With r2SCAN molecular dynamics, we obtain for one impact of a neutral 25 eV Ar atom on a-SiO<sub>2</sub> with an areal Si-CH<sub>3</sub> density of 4.1 per nm² (along the normal, straight-in line passing 1.54 Å from O (z = −3.2 Å) and 1.40 Å from O (z = −5.8 Å), z from the top, slab at 0 K, depth convention positive below the host's highest atom) (remark: the total energy wasn't well conserved; one trajectory, not a mean; a learned potential made the glass) a kinetic energy of the slab (at 1.2 fs) of 0.00 eV, a kinetic energy of the slab (at 7.1 fs) of 0.00 eV, a kinetic energy of the slab (at 13 fs) of 0.00 eV, a kinetic energy of the slab (at 18.9 fs) of 0.01 eV, a kinetic energy of the slab (at 24.8 fs) of 0.01 eV and a kinetic energy of the slab (at 30.7 fs) of 0.01 eV.

With r2SCAN molecular dynamics, we obtain for one impact of a neutral 25 eV Br atom on fluorinated monoclinic HfO<sub>2</sub>(-111) surface with 18.3 F atoms per nm² (target at 0 K, bombarded at normal incidence, line of incidence 1.14 Å from F (1.0 Å above the surface) and 1.30 Å from Hf (0.5 Å deep), depth zero at the highest host atom, negative on the vacuum side) (remark: one trajectory, not a mean) a kinetic energy of the slab (at 1.2 fs) of 0.00 eV, a kinetic energy of the slab (at 9.3 fs) of 0.00 eV, a kinetic energy of the slab (at 17.4 fs) of 0.01 eV, a kinetic energy of the slab (at 25.6 fs) of 0.37 eV, a kinetic energy of the slab (at 34.7 fs) of 3.55 eV and a kinetic energy of the slab (at 45.1 fs) of 3.71 eV.

Calculations on one impact of a neutral 25 eV N atom on reconstructed bare β-Si<sub>3</sub>N<sub>4</sub>(0001) (perpendicular incidence, aimed at a spot 0.1 Å from the uppermost Si, trajectory missing an Si 0.6 Å below the top by 0.10 Å and an N at the top by 1.66 Å, substrate temperature 0 K, depths below the highest host atom, negative above it) with r2SCAN molecular dynamics (remark: one trajectory, not a mean) yield a kinetic energy of the slab (at 26.6 fs) of 12.14 eV, a kinetic energy of the slab (at 36.4 fs) of 5.96 eV, a kinetic energy of the slab (at 45.6 fs) of 4.60 eV, a kinetic energy of the slab (at 85.8 fs) of 6.50 eV and a kinetic energy of the slab (at 208.7 fs) of 6.36 eV.

Calculations on one impact of a neutral 50 eV Ar atom on Si(111), with one H on each top Si atom, after 7.8 exchanges per nm² of H for F (incident along the normal, on a line that passes 1.72 Å from F 1.6 Å above the top and 1.72 Å from Si at the top, slab at 0 K, depths below the host's highest atom, negative above it) with r2SCAN molecular dynamics (remark: one trajectory, not a mean) yield a kinetic energy of the slab (at 27.7 fs) of 8.18 eV, a kinetic energy of the slab (at 28.7 fs) of 12.70 eV, a kinetic energy of the slab (at 115.2 fs) of 10.03 eV, a kinetic energy of the slab (at 212.3 fs) of 9.74 eV, a kinetic energy of the slab (at 338.3 fs) of 8.03 eV and a kinetic energy of the slab (at 506.3 fs) of 6.46 eV.